Calculated properties

| formula | space group | case | functional | remark | result | experiment |
|---|---|---|---|---|---|---|
| lanthanum yttrium oxide (La5YO9) | P3m1 | biaxially strained by -2.4% in the (0001) plane | PBE | - | atomic volume 16 Å³ per atom | - |
| PtCo2NiSi8 | C2/m | - | LAK | doubtful: it includes the strain energy of another functional's geometry | heat of formation -0.2 eV per atom | - |
| aluminum gallium antimonide (AlGaSb2) | P4/mmm | - | SevenNet-l3i5 (machine-learned potential) | - | atomic volume 24 Å³ per atom | - |
| WMoO6 | P4cc | +2% biaxial strain in the (110) plane | revPBE | doubtful: the gap is so narrow that the bands may be inverted | direction-averaged hole mass mh (harmonic mean) 2.559 m_e | - |
| hafnium carbide | Fm-3m | fixed TiC cell | WC+SOC | - | DOS within ~0.2 eV of EF 0.112 states/eV per atom | - |
| PdPt3SiGe3 | Pm | - | PBE | - | atomic volume 17 Å³ per atom | - |
| Gd-Y compound GdY | R-3m | - | r²SCAN | not the ground state | DOS within ~0.2 eV of EF 1.147 states/eV per atom; Fermi-surface average of vF 3.335 10⁵ m/s; spin polarization near the Fermi level 37.89 %; maximum atom-resolved spin moment 7.233 Bohr magnetons | - |
| SnPtS2Se2 | Pm | -1.2% uniaxial strain along [010] | PBE+D3(BJ) | - | atomic volume 21 Å³ per atom | - |
| tin lead germanide (SnPbGe2) | P-4m2 | -3% axial strain in the [001] direction | PBEsol | - | E_strained − E_unstrained 4.112 meV/atom; tension-positive uniaxial stress -1.345 GPa | - |
| bulk Janus 3R-MoSSe | - | - | PBE+D3(BJ) | - | polycrystalline shear modulus in the Voigt-Reuss-Hill approximation 44.86 GPa; E_VRH 107.9 GPa; C11 210.4 GPa; C12 49.27 GPa; C13 17.23 GPa | - |
| ZrSnS2Se2 | - | nanosheet | r²SCAN | doubtful | CBM depth below vacuum 6.2 eV | - |
| InSe | - | sheet, +4% uniaxial strain along a shortest lattice vector, other dimensions held | rSCAN | - | electron effective mass 0.33 m_e | - |
| ZrTi3Si3Ge | Pm | - | PET-OMAD-S (machine-learned potential) | without LO-TO splitting | ω_max(Γ) 437 cm^-1 | - |
| Sr6SiGeO2 | Imm2 | - | HSE06@PBE | - | theoretical energy band gap 0.7 eV | - |
| scandium yttrium aluminum oxide (ScYAl2O6) | P-3m1 | - | PBEsol | - | electron effective mass 0.42 m_e | - |
| cubic perovskite potassium manganese fluoride | - | - | r²SCAN | - | bulk modulus K 73 GPa | bulk modulus = 64 GPa (cubic perovskite, 298 K, Murnaghan equation of state fit, X-ray diffraction under pressure) |
| Na2Cd2CTe | Pmm2 | - | PET-OMat-S (machine-learned potential) | without LO-TO splitting | ω_max(Γ) 572 cm^-1 | - |
| Al-In compound Al3In | Pm-3m | +1.5% biaxial strain in (111), no Poisson relaxation | PBE | doubtful | E_strained − E_unstrained 3.659 meV/atom | - |
| Ag-In compound Ag7In3 | P3m1 | -2.25% biaxial strain in (0001), no Poisson relaxation | PBE+D3(BJ) | doubtful | E_strained − E_unstrained 12.65 meV/atom | - |
| Hf-Ni-Al compound Hf2Ni2Al | P4/mbm | biaxially strained by +1.6% in the (001) plane | PBE | - | atomic volume 16 Å³ per atom | - |
| NaPSeTe | P3m1 | - | PBEsol | - | heat of formation -0.1 eV per atom | - |
| Ru-Rh-Ni-Al compound Ru2RhNiAl4 | R-3m | - | PET-OMat-S (machine-learned potential) | - | polycrystalline shear modulus in the Voigt-Reuss-Hill approximation 109.2 GPa; E_VRH 274.2 GPa; C11 335.9 GPa; C12 113.8 GPa; C13 109.1 GPa; C33 343.0 GPa | - |
| Ti3SiO8 | P2/m | - | HSE03 | - | theoretical energy band gap 2.8 eV | - |
| InAlAsSb | Pmm2 | - | HSE06 | - | theoretical energy band gap 0.6 eV | - |